Calculated properties

With r²SCAN+rVV10, we obtain for In1 Mo3 Te3 [P63/m] (remark: metallic, and in good metals electrons carry most of the heat) a Pugh's ductility index (B/G) of 1.67, a P-wave velocity VP of 3.22 km s⁻¹, a shear sound velocity of 1.86 km s⁻¹, a Debye velocity of 2.06 km s⁻¹, a Debye temperature θD of 209 K and an amorphous limit of the lattice thermal conductivity of 0.45 W/mK.
With r2SCAN meta-GGA, we obtain for Dy2 Tl1 [Pmmn] a small-sphere absorption in water over the 400–700 nm range of 18 μm²/μm³ and a small-sphere absorption in water over the 700–1350 nm range of 4.8 μm²/μm³.